Calculated properties

Q: What does PBEsol on HSE06 geometries give for interstitial Cu in diamond cubic Si (Fd-3m) (charge 0, spin 1/2, about Td symmetry) (remark: probably depends on the cell's size)?
A: The total spin population on the Cu atoms is 0.09 electrons and the total spin population on the Si atoms is 0.91 electrons.

Task: estimate the HSE result for Cu on Zn's site next to S on O's site in wurtzite ZnO (P63mc) (charge +1, spin 1, about Cs symmetry).
Answer: total spin population on the Cu atoms 0.90 electrons, total spin population on the O atoms 0.67 electrons, total spin population on the S atoms 0.38 electrons and total spin population on the Zn atoms 0.05 electrons

Q: What does DD-PBE0 on HSE06 geometries give for the (Cu_{i} + Mg_{Hf}) complex in baddeleyite-type hafnium oxide (+2 charge state, S = 1/2, symmetry close to C1)?
A: The total spin population on the Cu atoms is 0.00 electrons, the total spin population on the Hf atoms is -0.03 electrons, the total spin population on the Mg atoms is 0.00 electrons and the total spin population on the O atoms is 1.03 electrons.